First-principles data

Ni26Bi15S16 (Pm); DFT-r2SCAN; formation energy per atom: -0.28 eV atom⁻¹